First-principles data

Ca5Ag4Zn (P4/mmm), (101) surface, 10.7 Å film by HSE06 -> mean density of states in a window of roughly ±0.2 eV centred on EF 0.523 states/eV per atom
rhombohedral Sn3SiS6 (R3, No. 146) by LDA -> E_form -0.60 eV per atom
rhombohedral CsO3Cl (11-20) surface (R3m, No. 160), 9.5 Å film by AM05 -> electron affinity χ 1.25 eV
GeSi11 (R3) by evGW@r²SCAN -> computed maximum bandgap in the neighbourhood of the Fermi energy 0.995 eV, computed E_LUMO − E_HOMO 0.995 eV
monoclinic W3MoS2Se6 (Cm, No. 8), substitutional Ta on the W site (Ta_W) (next to 6 Se), 1 in 6 by rVV10 -> substitutional energy -0.62 eV
orthorhombic VPd5 (010) surface (Cmmm, No. 65), 5.7 Å film by PBEsol -> magnetization M 0.07 μB per atom
rhombohedral NbCo3 (R-3m, No. 166) by PBEsol -> E_form -0.22 eV per atom; vs experiment: NbCo3 (phase not stated): formation enthalpy -14.1 kcal/mol, or -0.153 eV/atom (298 K)
CuGePS (R3m) by SOGGA (remark: doubtful: it includes the strain energy of another functional's geometry) -> E_form -0.23 eV per atom